Calculated properties

formula, symmetry, method, atomic volume [Å³ per atom]
AlBSb2, "P-4m2, No. 115", r²SCAN0, 23.0